Calculated properties

Within DFT-PBEsol, In₃Al₂N₃As₂ (R3m, no. 160) (under an applied pressure of 1.5 GPa) is found to have a lowest q = 0 optical phonon frequency ν_opt (minus sign if imaginary) of 24.97 cm^-1.

Cu₅SnSb (P4/mmm, no. 123) was studied in DFT-r2SCAN, where its mass per unit volume equals 8.473 g/cc, its average nearest-neighbor distance ⟨d_NN⟩ equals 2.668 Å, its cell parameter a equals 3.826 Å, its lattice constant c equals 7.474 Å and its mean radius of the first coordination shell around the copper site equals 2.691 Å.